[OFR2] ruthenium(IV) oxide in Pa-3, cubic: ΔHf = -1.15 eV per atom; vs lab value: RuO2 (tetragonal, P42/mnm): formation enthalpy -305 kJ/mol, or -1.054 eV/atom (298 K)
[rVV10] Re4S5Se3 in P3m1, on the lattice of W4S5Se3: D(E) averaged from about 0.4 eV below to about 0.4 eV above EF = 0.913 states/eV per atom, spin polarization ratio near the Fermi energy = 7.99 %, max. atomic spin moment ms = 0.407 μB
[MGGAC] Sc6Sn2C in Fm-3m, on the lattice of Sc6Sn2O: calculated energy band gap = 0.00 eV
[MACE-MPA-0 (machine-learned potential)] platinum manganese in Pmma, orthorhombic (remark: not the ground state; without LO-TO splitting): highest phonon wavenumber at q = 0 (without LO–TO splitting) = 225 cm^-1
[r2SCAN+D3(BJ)] HfZrS4 in P-3m1, +2.25% biaxial strain in the (0001) plane, other dimensions held: calculated energy band gap = 1.33 eV
[r²SCAN] K₃AlP₂ in Ibam, orthorhombic, +2.4% biaxial strain in the (001) plane: calculated smallest direct gap = 1.084 eV
[r2SCAN+D3(BJ)] Hf₂TiS₅Se in Cm, monoclinic (remark: doubtful): effective mass of electrons = 0.68 m_0
[mTASK] ScBi₃Se₂Te₄ in Pm, monoclinic: effective mass of electrons = 0.28 m_0
[MACE-MPA-0 (machine-learned potential)] Zr₃Co₄Zn in R-3m, rhombohedral: arithmetic mean of the Voigt and Reuss shear moduli = 49.68 GPa, Hill Young's modulus EH = 133.6 GPa, c11 = 219.0 GPa, c12 = 112.4 GPa, c13 = 102.4 GPa, c33 = 218.1 GPa
[HSE] ScNaTe₂ in P-3m1, trigonal: calculated smallest direct gap = 2.127 eV
[r2SCAN+D3(BJ)-ATM] FrGaO₂ in I-42d, tetragonal, -3.6% biaxial strain in the (001) plane, other dimensions held: εs = 12.7
[PET-OMat-S (machine-learned potential)] VTi2SiC4 in P3m1, -0.5% uniaxial strain along [11-20] (remark: without LO-TO splitting): highest phonon wavenumber at q = 0 (without LO–TO splitting) = 752 cm^-1